compound; system; functional; remark; isotropic ¹¹⁵In hyperfine coupling (mean over 20 sites where that is In) [MHz]; minimum ¹¹⁵In a_iso across the 20 sites where that metal is indium [MHz]; ¹¹⁵In isotropic hyperfine parameter a_iso (upper end of the range over 20 sites where that metal is In) [MHz]; scatter (1σ) of the isotropic ¹¹⁵In hyperfine coupling (over 20 sites where that is In) [MHz]; isotropic ¹¹⁵In hyperfine coupling (mean over the 6 sites where it's bonded to 3 O) [MHz]; isotropic ¹¹⁵In hyperfine coupling (mean over the 12 sites where it's bonded to 4 O) [MHz]
reduced-density amorphous InGaZnO₄ (ρ = 4.75 g cm⁻³); metal with the most spin at an O vacancy (charge +1); r²SCAN; "not checked against measurements; a learned potential made the glass; this method's Ga and In couplings were 30 to 70% too small in two measured radicals; the isotropic part lacks core polarization; such forms are almost never the stable ones; some sites may ionize in a larger cell"; 3301; 1511; 6658; 1427; 4107; 2877